Computed values

1. wurtzite GaN, Sn at the Ga position complexed with Fe at the Ga position (Sn_Ga–Fe_Ga), charge 0, spin 2, about Cs symmetry, nucleus: Ga with 4 N at 1.91 to 1.96 Å, 3.13 Å from the atom with the most spin, mean of 2 alike: PBEsol on HSE06 geometries CQ(⁶⁹Ga) -8.84 MHz, N↑ − N↓ in the atom's Voronoi cell 0.013 electrons
2. monoclinic Ga2O3, O vacancy defect complexed with Be at the Ga position (Vac_O–Be_Ga), charge 0, spin 1/2, on the Ga site with 4 O at a mean 1.84 Å and the O site with 3 Ga at a mean 1.91 Å, about Cs symmetry, nucleus: Ga with 6 O at 1.93 to 2.12 Å, 3.08 Å from the atom with the most spin, mean of 2 alike: DD-PBE0 on HSE06 geometries (remark: this charge is never the stable one) CQ(⁶⁹Ga) 11.7 MHz, N↑ − N↓ in the atom's Voronoi cell 0.003 electrons